Calculated properties

Compound  System  Theory  Remark  Result
SiO2 (amorphous, 4.1 surface OH per nm²)  O atom (in a molecule with no bond to the surface; bonded to S; accepting an H bond from O; one of 2 alike) of intact adsorbed MeSO3H, coverage 0.69 per nm²  r2SCAN ΔSCF on r2SCAN+rVV10 geometries  not checked against measurements; one small patch, and a learned potential made the glass; the surface is metastable, as it has a lower form  initial-state part of the O 1s shift (relative to O bonded to S in gaseous MeSO3H) 0.32 eV
Ge(100)-(2×1):H,OH with one of each on every dimer and all OH along the same edge of the row  O atom (in O2; bonded to O, and to Ge of the surface; one of 2 alike) of reacted O3 (split into O (on Ge) and O2 (on Ge)), coverage 0.78 per nm²  r2SCAN ΔSCF on r2SCAN+rVV10 geometries  not checked against measurements; other products may be lower  initial-state contribution to the O 1s core-level shift relative to O bonded to O in gas-phase O3 -1.95 eV
hydroxylated hexagonal La2O3(0001), with 10.0 OH per nm²  surface O atom (bonded to 3 La, and to Al of the adsorbate; 0.7 Å below the adsorbate-free surface's top heavy atom) beside the adsorbed product of the step O-H* + AlMe2(OiPr) → O-AlMe(OiPr)* + CH4, coverage 0.83 per nm²  r2SCAN ΔSCF on r2SCAN+rVV10 geometries  its lab check passed, but had no case like this; one of several forms of this termination; the surface is metastable, as it has a lower form; the substrate's O line converged slowly; the product may have lower forms  O 1s initial-state shift vs. the substrate line 0.13 eV